## slab model of the orthorhombic Pca21 ZrO2 (011) surface (free-standing, 8 cation layers), polar axis c, with 1 × (O added as a peroxide) on each face per 38 Å² cell, faces named by its polarization as cut
r²SCAN+rVV10 results
remark: not checked against measurements; the film left that phase as it relaxed, and what it became depends on the search
change from the bulk in the spacing between cation layers 7 and 8 (counted from the polarization's positive face): -35.4 %

## a free-standing (011) film of 8 cation layers cut from polar orthorhombic (Pca21) HfO2, polar axis c, with 2 × (O replaced by 2 F) on each face per 37 Å² cell
r²SCAN+rVV10 results
remark: not checked against measurements
change from the bulk in the spacing between cation layers 7 and 8 (counted from the polarization's positive face): -0.6 %

## a free-standing (112) film of 8 cation layers cut from tetragonal (P42/nmc) Hf0.5Zr0.5O2, indexed on a 3.6 × 3.6 × 5.2 Å cell, Hf and Zr in alternate planes, with 1 × (O replaced by NH) on each face per 37 Å² cell
r²SCAN+rVV10 results
remark: not checked against measurements; it may have no barrier to the lower form; sensitive to the arrangement of H; only metastable
change from the bulk in the spacing between cation layers 7 and 8 (counted from the face with the higher vacuum level): -14.8 %

## unsupported (0001) nanosheet of 10 cation layers taken from the wurtzite polymorph of GaN (P6_3mc), no adsorbates
r²SCAN+rVV10 results
remark: this method missed its lab check; the relaxation didn't fully converge
change from the bulk in the spacing between cation layers 7 and 8 (counted from the polarization's positive face): -0.4 %
change from the bulk in the spacing between cation layers 8 and 9 (counted from the polarization's positive face): -0.2 %
change from the bulk in the spacing between cation layers 9 and 10 (counted from the polarization's positive face): 0.5 %

## unsupported (0001) slab of corundum-type α-Al2O3 (space group R-3c) containing 8 cation layers, indices referred to a 4.8 × 4.8 × 13.0 Å cell, 1 × (2 N substituting for 3 O) per 20 Å² surface cell on each side
r²SCAN+rVV10 results
remark: not checked against measurements; it may have no barrier to the lower form; only metastable
change from the bulk in the spacing between cation layers 7 and 8 (counted from the face with the higher vacuum level): -25.0 %